Simulation summary

optB88-vdW predicts that a neutral tellurium antisite on the niobium site (Te_Nb) in ZrNbTe4 (P-3m1) (24-site supercell, all Δμ = 0 relative to the elemental phases) (remark: doubtful: it includes the strain energy of another functional's geometry) has a formation energy of 3.12 eV. HSE06 hybrid DFT gives a neutral sulfur antisite on the tellurium site (S_Te) in Sc2TeS (R3m) (28-site supercell, all Δμ = 0 relative to the elemental phases) (remark: doubtful: it includes the strain energy of another functional's geometry) a formation energy of -0.67 eV. HSE06 hybrid DFT gives a neutral lanthanum antisite on the magnesium site (La_Mg) in Mg3La4 (P2/m) (supercell of 28 atoms, under magnesium-rich conditions) (remark: doubtful: it includes the strain energy of another functional's geometry) a formation energy of 0.54 eV. r2SCAN meta-GGA gives a neutral helium interstitial defect (He_i) in Si5C (P2/m) (supercell of 24 atoms, under carbon-rich conditions) a formation energy of 1.32 eV. r2SCAN meta-GGA predicts that a neutral germanium antisite on the manganese site (Ge_Mn) (site 3 of 3) in La2CuMn3Ge4 (P-4m2) (30-site supercell, all Δμ = 0 relative to the elemental phases) has a formation energy of 1.40 eV. DFT-LDA predicts that a neutral Al vacancy (site 2 of 6) in Al3PAsSb (P1) (48-atom cell, from the pure elements) (remark: doubtful: it includes the strain energy of another functional's geometry) has a formation energy of 3.05 eV. r2SCAN+SOC predicts that a neutral As vacancy in Ti2NAs (R3m) (28-atom cell, from the pure elements) (remark: doubtful: it includes the strain energy of another functional's geometry) has a formation energy of 2.22 eV. DFT-LDA gives a neutral Si vacancy (site 4 of 8) in Si4C3Ge (Pm) (32-atom cell, from the pure elements) (remark: doubtful: it includes the strain energy of another functional's geometry) a formation energy of 1.35 eV. r2SCAN meta-GGA predicts that a neutral aluminum self-interstitial (Al_i) in AgAl7 (P4/mmm) (supercell of 32 atoms, under aluminum-rich conditions) (remark: doubtful) has a formation energy of 2.48 eV. r2SCAN meta-GGA predicts that a neutral tellurium antisite on the indium site (Te_In) (site 1 of 2) in La2YIn3Te6 (C2/m) (36-site supercell, all Δμ = 0 relative to the elemental phases) has a formation energy of 1.14 eV. DFT (PBEsol) gives a neutral platinum antisite on the silicon site (Pt_Si) (site 2 of 3) in La2ScPt3Si4 (P-4m2) (30-site supercell, all Δμ = 0 relative to the elemental phases) a formation energy of 1.54 eV. SCAN+rVV10 gives a neutral nitrogen interstitial defect (N_i) in YPdAl5 (P4/mmm) (28-site supercell, all Δμ = 0 relative to the elemental phases) (remark: doubtful: it includes the strain energy of another functional's geometry) a formation energy of -1.38 eV. DFT (PBEsol) gives a neutral H interstitial in PbBPO5 (P3121) (24-atom cell, from the pure elements) a formation energy of 2.43 eV. DFT (PBEsol) gives a neutral vacancy on the aluminum sublattice (V_Al) in Sc5AlN6 (Pmmm) (48-site supercell, all Δμ = 0 relative to the elemental phases) a formation energy of 7.34 eV. vdW-DF3-opt1 predicts that a neutral Mg-on-Ru antisite in Mg2RuH6 (Fm-3m) (72-atom cell, from the pure elements) (remark: doubtful: it includes the strain energy of another functional's geometry) has a formation energy of 3.45 eV. PET-MAD-S 1.6 (machine-learned potential) predicts that a neutral Sn vacancy (12-fold site) in ZrV6Sn4 (C2/m) (33-atom cell, from the pure elements) has a formation energy of 3.09 eV.